First-principles data

Formula & System & Theory & Remark & Result \\
\hline
the aqueous oxidation of the Ge-Ge bond of Ge(GeH3)2(OH)-GeH3 (a cluster model of germanium) by H2O2 with F⁻ & 3 further explicit waters, etchant at 1 mol/L, its parts already together, multistep oxidation & LC-ωPBE-D3(BJ)/SMD//B3LYP-D4 & this method missed its lab check & Gibbs energy of the reactant complex relative to the separated reactants (25 °C) 8.0 kJ/mol; Gibbs energy of the intermediate relative to the separated reactants (adduct, 25 °C) 76.4 kJ/mol; Gibbs energy of the second transition state relative to the separated reactants (Ge-O forms, Ge-Ge breaks, O-O breaks and H transfer, 25 °C) 151.6 kJ/mol; Gibbs energy of the product complex relative to the separated reactants (25 °C) -351.5 kJ/mol \\
aqueous cleavage of the Si-Si bond of Si(OH)3-SiH2CH3 (a cluster model of carbon-doped silicon) by F⁻ & 3 additional explicit water molecules, 1 M etchant, associative mechanism & ωB97M-V/SMD//B3LYP-D4 & this method missed its lab check & Gibbs energy of the reactant complex relative to the separated reactants (25 °C) 16.8 kJ/mol; Gibbs energy of the first transition state relative to the separated reactants (Si-F forms, 25 °C) 39.9 kJ/mol; Gibbs energy of the first intermediate relative to the separated reactants (adduct, 25 °C) 34.0 kJ/mol; Gibbs energy of the second transition state relative to the separated reactants (Si-Si breaks, 25 °C) 73.9 kJ/mol; Gibbs energy of the second intermediate relative to the separated reactants (with the bond broken and a new group on the center, 25 °C) 49.2 kJ/mol; Gibbs energy of the product complex relative to the separated reactants (25 °C) -89.8 kJ/mol \\
Si-Si bond breaking in SiF$_2$-Si by HF/H$_3$O⁺ in water, edge site, ten-atom Si cage with H termination, (100)-face cluster model & 3 extra explicit H2O, [preassociated etchant] = 1 M, associative mechanism & PBE0-D3(BJ)/SMD//B3LYP-D4 & this method missed its lab check & Gibbs energy of the reactant complex relative to the separated reactants (25 °C) 33.8 kJ/mol; Gibbs energy of the first transition state relative to the separated reactants (Si-F forms and H transfer, 25 °C) 58.5 kJ/mol; Gibbs energy of the first intermediate relative to the separated reactants (adduct, 25 °C) 56.2 kJ/mol; Gibbs energy of the second intermediate relative to the separated reactants (with the bond broken and a new group on the center, 25 °C) 100.8 kJ/mol; Gibbs energy of the third transition state relative to the separated reactants (2 H transfers, 25 °C) 101.8 kJ/mol; Gibbs energy of the product complex relative to the separated reactants (25 °C) -55.1 kJ/mol \\
splitting of Sn(OH)$_3$-OSn(OH)$_3$ (model cluster for SnO$_2$) at its Sn–O bond by the HF$_2$⁻ anion together with the NH$_4$⁺ cation in aqueous medium & with 3 extra waters treated explicitly, 1 mol L⁻¹ preassembled etchant, metal first coordinates the incoming group & r²SCAN-D4/SMD//B3LYP-D4 & this method missed its lab check; includes the metal's uptake of water; the metal may hold too few waters; forms with a further bridge, which can be much lower, were left out & Gibbs energy of the reactant complex relative to the separated reactants (25 °C) -100.2 kJ/mol; Gibbs energy of the first transition state relative to the separated reactants (Sn-F forms and H transfer, 25 °C) -92.5 kJ/mol; Gibbs energy of the first intermediate relative to the separated reactants (with the bond whole and a new group other than water on the metal, 25 °C) -141.0 kJ/mol; Gibbs energy of the second transition state relative to the separated reactants (Sn-F forms, 25 °C) -101.7 kJ/mol; Gibbs energy of the second intermediate relative to the separated reactants (with the bond whole and a new group other than water on the metal, 25 °C) -162.5 kJ/mol; Gibbs energy of the third transition state relative to the separated reactants (Sn-O breaks, 25 °C) -108.8 kJ/mol \\
the aqueous cleavage of the Ge-Si bond of GeH(SiH3)(OH)-SiH3 (a cluster model of SiGe) by HF2⁻ with NH4⁺ & 3 further explicit waters, etchant at 1 mol/L, its parts already together, direct path with no adduct & PBE0-D3(BJ)/SMD//B3LYP-D4 & this method missed its lab check & Gibbs energy of the reactant complex relative to the separated reactants (25 °C) 22.1 kJ/mol; Gibbs energy of the transition state relative to the separated reactants (Ge-F forms, Ge-Si breaks and 2 H transfers, 25 °C) 141.9 kJ/mol; Gibbs energy of the product complex relative to the separated reactants (25 °C) 6.7 kJ/mol \\
the aqueous cleavage of the Si-O bond of Si(OH)3-OB(OH)3⁻ (a cluster model of borosilicate glass) by HF with H3PO4 & 3 further explicit waters, etchant at 1 mol/L, its parts already together, associative path & ωB97M-V/SMD//B3LYP-D4 & this method missed its lab check & Gibbs energy of the reactant complex relative to the separated reactants (25 °C) -28.7 kJ/mol; Gibbs energy of the first transition state relative to the separated reactants (Si-F forms, 25 °C) 25.1 kJ/mol; Gibbs energy of the first intermediate relative to the separated reactants (adduct, 25 °C) 5.3 kJ/mol; Gibbs energy of the second intermediate relative to the separated reactants (adduct, 25 °C) -6.7 kJ/mol; Gibbs energy of the third transition state relative to the separated reactants (Si-O breaks, 25 °C) -1.6 kJ/mol; Gibbs energy of the product complex relative to the separated reactants (25 °C) -24.3 kJ/mol \\
aqueous oxidation of the Ge-Ge bond of GeH3-GeH3 (a cluster model of germanium) by H2O2 with F⁻ & 1 mol dm⁻³ preassociated etchant, 3 further water molecules treated explicitly, oxidation in one elementary step & ωB97M-V/C-PCM//B3LYP-D4 & this method missed its lab check & Gibbs energy of the reactant complex relative to the separated reactants (25 °C) 36.2 kJ/mol; Gibbs energy of the transition state relative to the separated reactants (2 Ge-O bonds form, Ge-Ge breaks, O-O breaks and H transfer, 25 °C) 158.6 kJ/mol; Gibbs energy of the product complex relative to the separated reactants (25 °C) -312.6 kJ/mol \\
Sn–O bond cleavage in Sn(OH)F$_2$-OSn(OH)$_3$ (a cluster model of SnO$_2$) by HF$_2$⁻ in aqueous solution & pathway with the entering group first bound to the metal, at 1 M etchant with 3 more explicit waters & LC-ωPBE-D3(BJ)/SMD//B3LYP-D4 & this method missed its lab check; includes the metal's uptake of water; the metal may hold too few waters; forms with a further bridge, which can be much lower, were left out & Gibbs energy of the reactant complex relative to the separated reactants (25 °C) -135.7 kJ/mol; Gibbs energy of the first transition state relative to the separated reactants (Sn-F forms and H transfer, 25 °C) -101.8 kJ/mol; Gibbs energy of the first intermediate relative to the separated reactants (with the bond whole and a new group other than water on the metal, 25 °C) -172.2 kJ/mol; Gibbs energy of the second transition state relative to the separated reactants (Sn-F forms, Sn-O breaks and H transfer, 25 °C) -100.0 kJ/mol; Gibbs energy of the second intermediate relative to the separated reactants (with the bond whole and a new group other than water on the metal, 25 °C) -189.6 kJ/mol; Gibbs energy of the third transition state relative to the separated reactants (Sn-O forms and Sn-O breaks, 25 °C) -104.3 kJ/mol \\